crystal & space group & system & functional & remark & result \\
\hline
gas-phase protolysis Ni(CH2CHCH2)Cp + HI → Ni(CH2CHCH2)I + CpH & - & - & r2SCAN-D4//ωB97X-D3(BJ) & the same calculation in ωB97M-V missed its lab check on activation energies; the saddle lies below the separated products & activation enthalpy ΔH‡ at 298 K for the singlet pathway from isolated reactants 13.5 kJ/mol \\
amorphous SiO2 film surface with an areal OH density of 4.1/nm² & - & full inhibitor layer of 1-hexyne (bound by BuCCH + H* → C6H11*), 1.45 nm² cell, 3.4 molecules per nm² & optB88-vdW//r2SCAN+rVV10 & r2SCAN+rVV10 missed its lab check on layers' densities and losses; one patch of a glass that a learned potential made; the slab has a lower form; this layer may not form & mean energy of reaction per molecule -1.79 eV; reaction energy for refilling the vacancy left by the most weakly bound molecule -1.66 eV \\
amorphous InGaZnO4 of low density (4.75 g/cm³) & - & O atom (bonded to 3 In and 1 Zn; 2.71 Å from the defect) at an O vacancy holding one H (charge +1; as H on metal; the missing O was bonded to 2 In and 1 Zn; nearest metals In at 1.7 Å, In at 2.4 Å, Ga at 3.1 Å, Zn at 3.3 Å and In at 3.6 Å) & HSE06 on r2SCAN geometries & such values missed their lab check; a learned potential made the glass & C_Q(¹⁷O) -2.20 MHz \\
trivalent Ge center back-bonded to two Ge atoms and one O atom near the Ge(001)/GeO2 interface & - & 0.9 Å into the Ge from interface 1, total charge 0, reaction: Ge-H → H in one of that atom's back bonds & r²SCAN & one path at one site in one model; only H's modes are counted; not checked against measurements & ZPE correction to the forward barrier (H) -0.052 eV; change in forward barrier height due to zero-point energy, deuterated -0.037 eV; zero-point vibrational energy correction to the reverse activation barrier, ordinary hydrogen (¹H) -0.020 eV; change in reverse barrier height due to zero-point energy, D case -0.014 eV; zero-point energy contribution to ΔE of reaction, with hydrogen -0.032 eV; zero-point vibrational energy (ZPVE) correction to the energy of reaction, deuterium case -0.023 eV \\
the transition state of the gas-phase abstraction TaCl5 + CH3 → TaCl4 + CH3Cl & - & doublet path & ωB97X-D3(BJ) & - & absolute value of the imaginary frequency 589 cm^-1; length of the additional Ta-C bond between the two reactants 3.95 Å; MBO(Ta–C) for the additional bond between reactants 1 and 2 0.17; Hirshfeld fragment charge (first reactant) -0.09 e; total spin population on the atoms of the first reactant 0.42 \\
Ru (ruthenium) & P63/mmc, #194 & iridium solute on a ruthenium site at an edge ⟨a⟩ dislocation on the basal plane, Burgers vector 1/3⟨11-20⟩, line along ⟨1-100⟩, glide plane (0001), one defect per 9.3 Å of line & RPBE on PBEsol geometries & the same calculation in r2SCAN missed its lab check in other metals & segregation energy to the dislocation, sign chosen so that positive means attraction 0.06 eV \\
clean α-Al2O3(0001) slab & - & surface O atom (bonded to 5 Al; 2.2 Å below the adsorbate-free surface's top heavy atom; one of 2 alike) beside reacted CF3COOH (split into C2F3O2 (on Al) and H (on O)), coverage 0.73 per nm² & r2SCAN ΔSCF on r2SCAN+rVV10 geometries & its lab check passed, but had no case like this; other products may be lower & E_B(O 1s) (adsorbate-free surface E_vac = 0, calibrated to one experimental line) 535.75 eV; O 1s CLS relative to the substrate component 0.42 eV; O 1s XPS shift due to initial-state effects, measured from the substrate's own peak 0.44 eV; core-hole screening contribution to the O 1s BE shift relative to the substrate signal -0.02 eV \\
the gas-phase ion-pair formation e⁻ + BH2(OH2) → BH(OH2)⁺ + H⁻ + e⁻ & - & - & ωB97M-V//ωB97X-D3(BJ) & not checked against measurements; the neutral has a lower form & 0 K thermochemical limit for the reaction 9.62 eV \\
ZrN & Fm-3m & free-standing 0.66 nm thick (111) film, 5 atomic layers, both faces Zr-terminated & r²SCAN & magnetic here, unlike the bulk, perhaps spuriously & relaxed interlayer spacing d_1,2 (layers numbered from the top) 1.310 Å; relaxed interlayer spacing d_2,3 (layers numbered from the top) 1.311 Å; relaxed interlayer spacing d_3,4 (layers numbered from the top) 1.311 Å \\
clean (110) surface of tungsten & - & bis(ethylcyclopentadienyl)ruthenium adsorbed on a full inhibitor layer of butanethiol (bound by BuSH → C4H9* + S* + ½ H2; 2.7 per nm²), less one molecule per cell,, 1.48 nm² cell & transition-state theory on r2SCAN+rVV10 & not checked against measurements; with estimated vibrations & Arrhenius parameter E_a of molecular desorption at 250 °C 1.81 eV; log10(A_des / s⁻¹) for molecular desorption at 250 °C 18.7; log10 of the molecular desorption rate constant in s⁻¹ at 150 °C -2.9; log10 of the molecular desorption rate constant in s⁻¹ at 250 °C 1.3; log10 of the molecular desorption rate constant in s⁻¹ at 350 °C 4.1 \\
amorphous ternary oxide containing indium and gallium in a mole ratio of 1 to 1 & - & O atom (bonded to 2 In and 1 Ga; 3.77 Å from the defect) at an O vacancy (charge +2; the missing O was bonded to 2 In and 1 Ga; nearest metals In at 2.1 Å, In at 2.4 Å, Ga at 2.6 Å, Ga at 3.6 Å and In at 3.7 Å) & HSE06 on r2SCAN geometries & such values missed their lab check; a learned potential made the glass; includes a lasting rearrangement of the glass & C_Q(¹⁷O) 5.89 MHz \\
Co(CO)(NO) adsorbed on the Al/Co termination of CoAl(110) & - & - & optB88-vdW//rev-vdW-DF2 & the same calculation in rev-vdW-DF2 missed its lab check & E_form (ref. Co(s), CH4(g), H2O(g), NH3(g), H2(g)) 2.92 eV \\
reaction C2H2* → 2 CH* on Si-terminated tetragonal MoSi2(112) precovered with 7.3 Si per nm² & - & 1.24 nm² cell & harmonic transition-state theory on rev-vdW-DF2 & this method missed its lab check on clean surfaces' barriers; the surface itself rearranges; the layer rearranges into a lower form than its reference; the barrier may be too high, as the path starts above the reactants' lowest state; counts from the reactant's rearranged layer; the top may be too high, as its layer is in a higher form than the reactant's; the search may have missed a lower arrangement of the layer & log10(k_f/s⁻¹) at 200 °C -6.5; log10(k_f/s⁻¹) at 300 °C -3.1; log10(k_f/s⁻¹) at 400 °C -0.7 \\
amorphous ternary oxide containing indium and zinc in a mole ratio of 1 to 5 & - & Zn atom (neighbours O at 1.89, 1.92 and 2.07 Å; H at 1.71 Å; nearest metal Zn at 2.69 Å; 1.71 Å from the defect) at interstitial H (charge 0; as H on metal; nearest metals Zn at 1.7 Å, Zn at 1.8 Å, Zn at 2.1 Å, Zn at 3.0 Å and Zn at 3.1 Å) & LAK on r2SCAN geometries & a learned potential made the glass; the structure isn't a minimum in HSE06; this form is never the stable one in HSE06 & s-projected atomic spin population (PAW sphere) 0.001 electrons; p-projected spin density integrated over the atomic PAW sphere 0.019 electrons; d-projected spin population within the atomic PAW sphere 0.032 electrons \\
2-atom Ti cluster on the bare GaN(10-10) surface & - & lowest form found, unreacted with the surface & r2SCAN+rVV10 & this method missed its lab check; rests on an intact structure that is metastable against reacting with the surface & E_b = [n E_adatom/slab − E_cluster/slab − (n − 1) E_slab]/n 0.16 eV; E_(N−1) + E_1 − E_N (adsorbed clusters and isolated adatom) 0.33 eV; formation energy per metal atom (reference: bulk metal) 0.32 eV; E_b = (E_slab + n E_atom − E_cluster/slab)/n 4.56 eV \\
the reaction Al(N(CH3)2)3Br* → Al(N(CH3)2)3* + Br* on Al/Sc-terminated Al3Sc(111) & - & - & RPBE//rev-vdW-DF2 & this method puts whole depositions too far uphill & reaction energy with each species adsorbed separately -0.44 eV \\
amorphous oxide with a metal composition of In:Ga:Zn = 5:1:6 & - & In atom (bonded to 4 O; to 5 O without the defect; 2.40 Å from the defect) at an O vacancy (charge 0; the missing O was bonded to 1 In, 1 Ga and 1 Zn; nearest metals Ga at 1.5 Å, Zn at 1.7 Å, In at 2.4 Å, Zn at 3.2 Å and In at 3.7 Å) & HSE06 on r2SCAN geometries & such values missed their lab check, which had only other elements; a learned potential made the glass & ¹¹⁵In quadrupole coupling C_Q (eQV_zz/h) -299 MHz \\
Si dangling bond (backed by two Si and one Ge) with added F near the interface of HfO2/SiO2 on Si0.75Ge0.25(001) strained to Si & - & 0.5 Å into the Si0.75Ge0.25 from interface 1, the upper (001) face of Si0.75Ge0.25 against SiO2 & r²SCAN & one site in one model; the site was built around H, so may be tight; a lower structure may be missing; not checked against measurements & binding energy (positive if bound) relative to interstitial F 6.5 Å into the Si0.75Ge0.25 (Fermi level at the VBM of Si0.75Ge0.25) 2.73 eV; binding energy (positive if bound) relative to interstitial F 6.5 Å into the Si0.75Ge0.25 (Fermi level at mid-gap of Si0.75Ge0.25) 3.02 eV; binding energy (positive if bound) relative to interstitial F 6.5 Å into the Si0.75Ge0.25 (Fermi level at the CBM of Si0.75Ge0.25) 2.73 eV \\
HN(CH3)2 adsorbed on Si-terminated ZrSi2(021) (axes c < a < b) & - & - & rev-vdW-DF2 & - & minimum adsorbate–surface N–Si distance 2.02 Å; d_C–N of the adsorbed species 1.49 Å \\
loss of Br⁺ from gas-phase WCl2Br3⁺ leaving neutral WCl2Br2 & - & - & ωB97M-V//ωB97X-D3(BJ) & not checked against measurements; far from the other functionals & energy change on dissociation at 0 K 4.98 eV \\
beta-silicon nitride & - & interstitial magnesium, with the pure elements as reservoirs & r2SCAN with HSE06 band edges & a lower state may be missing; not checked against measurements & E_form (E_F at midgap) 2.10 eV; thermodynamically stable charge state at E_F = E_VBM + E_g/2 2 e \\
In–Hg pair (neutral atoms, isolated) & - & lowest electronic state found, positive if the Hg end is positive & scalar-relativistic r2SCAN & - & dipole moment μ at an interatomic distance of 0.4 Å 1.00 D; dipole moment μ at an interatomic distance of 0.45 Å -0.53 D; dipole moment μ at an interatomic distance of 0.5 Å -0.76 D; dipole moment μ at an interatomic distance of 0.6 Å 0.01 D; dipole moment μ at an interatomic distance of 0.7 Å -0.57 D; dipole moment μ at an interatomic distance of 0.8 Å -0.84 D \\
gas-phase ion-pair formation e⁻ + CoCp(CO)2 → CoCp(CO)⁻ + CO⁺ + e⁻ & - & - & PBE0-D3(BJ)//ωB97X-D3(BJ) & not checked against measurements; the double hybrid and the other functionals disagree & 0 K thermochemical limit for the reaction 14.52 eV \\
formation of rearranged SiF2(O2CH)⁻ and neutral F by DEA to SiF3(O2CH) in the gas phase & - & - & CCSD(T)//ωB97X-D3(BJ) & not checked against measurements & 0 K thermochemical limit for the reaction 4.38 eV \\
free-standing (001) slab of polar orthorhombic (Pca21) ZrO2 with 8 cation layers & - & polar axis c, with 1 × (F⁻ added on the positive face and O replaced by F on the negative face) per 27 Å² cell & LDA on r2SCAN+rVV10 geometries & not checked against measurements; rough, as the bare film leaves this phase & ΔE_rxn per surface charge pair for bare slab + HF → modified slab + H2O -2.456 eV \\
vapor-phase oxidative addition (OA) step Ru(CO)4 + NH3 → RuH(NH2)(CO)4 & - & - & r2SCAN-D4//ωB97X-D3(BJ) & the same calculation in ωB97M-V missed its lab check on transition metals' reaction enthalpies & Δ_rH(298 K) -13.0 kJ/mol \\
rhombohedral indium monoselenide & - & substitutional germanium impurity at the selenium site, on the 3a site with 3 In neighbours at a mean 2.65 Å & r2SCAN+rVV10 with HSE06 band edges & a charge may not be stable & (−1/−2) charge transition level above the VBM 1.10 eV; (−1/−2) charge transition level below the CBM 0.05 eV \\
gas-phase dissociation Co(acac)3 → Co(acac)2 + acac & - & acac: acetylacetonato & B2GP-PLYP-D3(BJ)//ωB97X-D3(BJ) & not checked against measurements & BDE at 0 K 1.62 eV \\
Ge1 Si3 & P-4m2, #115 & interstitial titanium, an ordered alloy & r2SCAN with HSE06 band edges & a lower state may be missing; a charge may not be stable; this method missed its lab check & most positive thermodynamically stable charge state 2 e \\
layer of (100)-oriented o-HfO2 with an amorphous SiO2 underlayer & - & Si atom (bonded to 5 O at 1.66 to 1.82 Å; bonded to the added O; 3.4 Å into the amorphous SiO2 from the interface) at interstitial O (charge -2; 4.1 Å into the amorphous SiO2 from the interface) in a stack & HSE06 & one small model of the interface; atoms move off their sites & net charge on Si from ground-state IAO population analysis 1.77 e \\
c-silicon & - & interstitial rhenium, net spin 0 μB at charge +1 and 1 μB at charge 0 & HSE06 & such values missed their lab check & emission FWHM at 0 K for electron capture in charge state +1 0.06 eV; PL FWHM (0 K, hole capture, initial charge 0) 0.06 eV \\
Zr at the coincidence interface of Ru(0001) with β-Si3N4(0001) & - & substituting for Ru 0.9 Å from the interface plane, one solute atom per 1.58 nm², matched at 25:3 surface cells, rotated by 30°, Si3N4 strained by 2.6% and 2.6% & r²SCAN & not checked against measurements; an idealized interface, with no sites tried inside the Si3N4 & E_seg relative to a substitutional site in bulk Ru (negative if bound) -1.70 eV \\